Simulation summary

Task: estimate the r²SCAN result for Mo4Co3 in P6/mmm.
Answer: unit-cell edge length a 4.728 Å and lattice constant c 4.739 Å

Q: What does r²SCAN+D3(BJ) give for nitrogen at the sulfur position in trigonal TaSnS2Se2 in No. 164 (1 of 8 replaced)?
A: The unit-cell edge length a is 3.548 Å, the lattice constant c is 11.85 Å, the mean distance between the dopant and its 3 nearest neighbours is 2.131 Å and the change in average atomic volume is -4.070 %.

Task: estimate the r²SCAN result for monoclinic Zr2Ta3Si4 in No. 14.
Answer: unit-cell edge length a 6.855 Å, b lattice parameter 6.850 Å, lattice constant c 6.699 Å, density 9.366 g cm⁻³, ⟨d_NN⟩ 2.564 Å and conventional unit cell angle β 109.2 °

Q: What does r²SCAN give for Ga substituting for Al in B2 PdAl in Pm-3m (1 in 16)?
A: The unit-cell edge length a is 3.053 Å, the mean distance between the dopant and its 8 nearest neighbours is 2.656 Å and the change in average atomic volume is 0.106 %.

Task: estimate the r²SCAN result for Fe5CoNi4 in P4/m.
Answer: unit-cell edge length a 5.744 Å, lattice constant c 3.412 Å, density 8.451 g cm⁻³, ⟨d_NN⟩ 2.473 Å and shortest interatomic distance d_min 2.469 Å

Q: What does r²SCAN give for Hf substituting for Sc in CrB-type ScSi in Cmcm (1 in 14)?
A: The unit-cell edge length a is 3.978 Å, the b lattice parameter is 9.888 Å, the lattice constant c is 3.666 Å, the mean distance between the dopant and its 7 nearest neighbours is 2.797 Å and the change in average atomic volume is -0.614 %.

Q: What does HSE06 give for BeZnS2 in I-42d?
A: The unit-cell edge length a is 5.161 Å, the lattice constant c is 10.12 Å, the density is 3.414 g cm⁻³, the ⟨d_NN⟩ is 2.170 Å and the shortest interatomic distance d_min is 2.115 Å.

Q: What does r²SCAN give for hexagonal Co2Pd in No. 189?
A: The unit-cell edge length a is 4.536 Å and the lattice constant c is 4.156 Å.